Calculated properties

## CaF$_2$(111) surface, reaction Ca* + PMe3(g) → Ca(PMe3)* at a top Ca atom (originally bonded to 7 F), cell area 1.52 nm²
rev-vdW-DF2//r2SCAN+rVV10 results
remark: not checked against measurements
reaction energy of the ligand's uptake: -0.54 eV

## amorphous SiO2 with 1.4 free OH per nm², reaction Si(dmae)* + Hdmae(g) → Si(dmae)2* + H* (on O) (dmae = 2-dimethylaminoethoxide) at a top Si atom (originally bonded to 4 O), 1.45 nm² cell
r2SCAN+rVV10 results
remark: not checked against measurements; a state may be metastable; another Si also takes a fifth neighbour, which the equation doesn't show; one patch of a glass that a learned potential made; the site is in a strained three-membered ring; the surface is metastable, as it has a lower form
reaction energy of the ligand's uptake: -1.05 eV

## GaF3(01-12) at its fivefold site, reaction Ga* + THF(g) → Ga(THF)* at a top Ga atom (originally bonded to 5 F), 2.01 nm² cell
HSE06-D3(BJ)//r2SCAN+rVV10 results
remark: not checked against measurements
reaction energy of the ligand's uptake: -1.73 eV

## YF3(010), reaction YI* + F* + SiI4(g) → YI2* + SiFI3(g) at a top Y atom (originally bonded to 8 F), 1.66 nm² cell
ωB97M-V//r2SCAN+rVV10 results
remark: not checked against measurements
reaction energy of the ligand's uptake: -0.45 eV

## amorphous-state ZrF$_4$, reaction Zr(CH3)3* + F* + CH4(g) → Zr(CH3)4* + HF(g) at a top Zr atom (originally bonded to 6 F), cell area 1.39 nm²
r2SCAN+rVV10 results
remark: not checked against measurements; one site of one small amorphous model
reaction energy of the ligand's uptake: 3.81 eV

## LiF(100) surface, reaction Li* + N2H4(g) → Li(N2H4)* at a top Li atom (originally bonded to 5 F), cell area 1.18 nm²
r2SCAN+rVV10 results
remark: not checked against measurements
reaction energy of the ligand's uptake: -0.56 eV

## SnF$_4$(001) surface, reaction Sn(NMe2)2* + F* + HNMe2(g) → Sn(NMe2)3* + HF(g) at a top Sn atom (originally bonded to 6 F), cell area 1.65 nm²
RPBE//r2SCAN+rVV10 results
remark: not checked against measurements; a state may be metastable
reaction energy of the ligand's uptake: 0.46 eV

## bare MgO(100), reaction MgCl2* + en(g) → MgCl2(en)* (en = ethylenediamine) at a top Mg atom (originally bonded to 5 O), 1.41 nm² cell
HSE06-D3(BJ)//r2SCAN+rVV10 results
remark: not checked against measurements; a state may be metastable
reaction energy of the ligand's uptake: -1.67 eV

## GaN(0001) with 0.75 ML Cl (relative to top-layer Ga), reaction Ga(CH3)* + Cl* + CH4(g) → Ga(CH3)2* + HCl(g) at a top Ga atom (originally bonded to 3 N and 2 Cl), cell area 1.05 nm²
rev-vdW-DF2//r2SCAN+rVV10 results
remark: not checked against measurements; a state may be metastable; the polar slab has an unscreened field
reaction energy of the ligand's uptake: 3.93 eV

## SrF$_2$(111) surface, reaction Sr(OiPr)* + F* + iPrOH(g) → Sr(OiPr)2* + HF(g) at a top Sr atom (originally bonded to 7 F), cell area 1.29 nm²
r2SCAN+rVV10 results
remark: not checked against measurements
reaction energy of the ligand's uptake: 0.70 eV

## 6-coordinate surface site on α-AlF$_3$(01$\bar{1}$2), reaction Al* + en(g) → Al(en)* (en = ethylenediamine) at a top Al atom (originally bonded to 6 F), cell area 1.92 nm²
rev-vdW-DF2//r2SCAN+rVV10 results
remark: not checked against measurements
reaction energy of the ligand's uptake: -3.64 eV

## sixfold-coordinated site on ScF$_3$(100), reaction Sc* + F* + CH3OH(g) → Sc(OCH3)* + HF(g) at a top Sc atom (originally bonded to 6 F), cell area 1.62 nm²
ωB97M-V//r2SCAN+rVV10 results
remark: not checked against measurements
reaction energy of the ligand's uptake: 0.26 eV

## fluorinated monoclinic HfO2(-111), with 18.3 F per nm², reaction Hf(OiPr)3* + F* + iPrOH(g) → Hf(OiPr)4* + HF(g) at a top Hf atom (originally bonded to 6 F; already out on the surface, 6.3 Å from its lattice site), in a rebuilt form of the surface, 1.31 nm² cell
HSE06-D3(BJ)//r2SCAN+rVV10 results
remark: not checked against measurements; includes a rearrangement of the surface; the surface has many rebuilt forms, and lower ones may exist; the surface is metastable, as it has a lower form
reaction energy of the ligand's uptake: 0.07 eV

## ZnF$_2$(110) surface, reaction Zn(OH)* + F* + H2O(g) → Zn(OH)2* + HF(g) at a top Zn atom (originally bonded to 5 F), cell area 1.65 nm²
RPBE//r2SCAN+rVV10 results
remark: not checked against measurements
reaction energy of the ligand's uptake: 0.22 eV

## SnO$_2$(110) (rutile, fluorinated, F coverage 9.3 nm⁻²), reaction Sn(C2H5)2* + F* + Zn(C2H5)2(g) → Sn(C2H5)3* + ZnF(C2H5)(g) at a top Sn atom (originally bonded to 5 O and 1 F), cell area 1.29 nm²
HSE06-D3(BJ)//r2SCAN+rVV10 results
remark: not checked against measurements; a state may be metastable; sensitive to the slab's thickness
reaction energy of the ligand's uptake: 0.28 eV

## Fe(110) slab with an adatom, reaction Fe(CH3COO)* + CH3COOH(g) → Fe(CH3COO)2* + 0.5 H2(g) at the added Fe atom (originally bonded to 4 Fe), cell area 1.44 nm²
r2SCAN+rVV10 results
remark: not checked against measurements; a state may be metastable
reaction energy of the ligand's uptake: -2.11 eV